DFT results

* YSb (Fm-3m), on the lattice of ScSb: AM05 N(E) within ~0.2 eV of EF 0.156 states/eV per atom, avg. Fermi velocity vF 8.376 10⁵ m/s
* Cu2ZnSnO4 (No. 164), -0.5% (0001) biaxial strain: DFT (LDA) N(E) within ~0.2 eV of EF 0.561 states/eV per atom
* VMoP2 (No. 187): DFT-PBE N(E) within ~0.2 eV of EF 0.792 states/eV per atom
* CuSbF4 (No. 65), external pressure of 8 GPa: PW91 (remark: doubtful) N(E) within ~0.2 eV of EF 0.391 states/eV per atom
* Pd3Ir2NiSi3 (No. 6): WC N(E) within ~0.2 eV of EF 0.507 states/eV per atom
* Co2Ni2SiGe3 (No. 6), +1.6% (001) biaxial strain: DFT-PBEsol N(E) within ~0.2 eV of EF 0.383 states/eV per atom, total energy per atom referenced to zero strain 5.393 meV atom⁻¹, average in-plane stress (σxx + σyy)/2 (tensile > 0) 4.316 GPa
* ScGa3B3 (No. 160): TPSS N(E) within ~0.2 eV of EF 0.339 states/eV per atom
* TaNbC (No. 156), -1.5% (0001) biaxial strain: DFT-PBE N(E) within ~0.2 eV of EF 0.278 states/eV per atom
* NbO2 (No. 141): DFT (r2SCAN) N(E) within ~0.2 eV of EF 0.239 states/eV per atom, total-energy difference E − E_C2/m 26.82 meV atom⁻¹
* L12 AuCu3, lattice parameters set to PdCu3 values: PW91 N(E) within ~0.2 eV of EF 0.277 states/eV per atom, Hill-averaged shear modulus GH 60.51 GPa, VRH Young's modulus 165.8 GPa, c11 248.5 GPa, c12 194.5 GPa, c44 103.0 GPa; vs lab value: unstrained AuCu3 (Pm-3m): C12 = 138.3 GPa (single crystal), C44 = 66.3 GPa (single crystal); unstrained AuCu3 (fcc, Fm-3m): Young's modulus = 114.74 GPa (polycrystal); unstrained AuCu3 (fcc, Pm-3m): C11 = 190.7 GPa (single crystal, ordered)
* Pt2GeSi (No. 31), uniaxial strain ε = +1.5% along [010]: DFT-PBE N(E) within ~0.2 eV of EF 0.234 states/eV per atom
* In2GaPAs2 (No. 71), external pressure of 2 GPa: DFT-PBEsol N(E) within ~0.2 eV of EF 0.513 states/eV per atom
* Ta3VC4 (No. 47): vdW-DF-cx N(E) within ~0.2 eV of EF 0.396 states/eV per atom
* In5Sn (No. 155), -2% (0001) biaxial strain: DFT (LDA) (remark: doubtful: the k-mesh, or the interpolation on it, may be too coarse) N(E) within ~0.2 eV of EF 0.522 states/eV per atom
* CuInF4 (No. 166): DFT-PBE (remark: doubtful) N(E) within ~0.2 eV of EF 0.354 states/eV per atom, spin polarization around the Fermi energy -71.29 %
* HgZn2Se3 (Immm), at 7.5 GPa: DFT-PBE N(E) within ~0.2 eV of EF 0.346 states/eV per atom
* PdNiSi2 (No. 31): PW91 N(E) within ~0.2 eV of EF 0.267 states/eV per atom
* AuCo2BiO4 (No. 12), -1% (001) biaxial strain: DFT-PBEsol N(E) within ~0.2 eV of EF 0.325 states/eV per atom, total energy per atom referenced to zero strain 2.331 meV atom⁻¹, average in-plane stress (σxx + σyy)/2 (tensile > 0) -2.886 GPa
* HfNb2N3 (No. 139): LAK N(E) within ~0.2 eV of EF 0.276 states/eV per atom
* MoCo2 (Fd-3m), +0.75% uniaxial strain along [001]: DFT-PBEsol N(E) within ~0.2 eV of EF 1.651 states/eV per atom, spin polarization around the Fermi energy -21.51 %, maximum local spin moment 0.610 Bohr magnetons, total energy per atom referenced to zero strain 0.637 meV atom⁻¹, axial stress under uniaxial loading (tensile positive) 2.400 GPa
* BiSbSeTe2 (No. 44): PBE+D3(BJ) N(E) within ~0.2 eV of EF 0.616 states/eV per atom
* Ru2GeSi (No. 123): WC N(E) within ~0.2 eV of EF 0.173 states/eV per atom
* Mg2AgSn2 (No. 141), +0.75% (100) biaxial strain: DFT-PBE N(E) within ~0.2 eV of EF 0.407 states/eV per atom
* Si4C3Ge (No. 215): PW91 (remark: doubtful) N(E) within ~0.2 eV of EF 0.114 states/eV per atom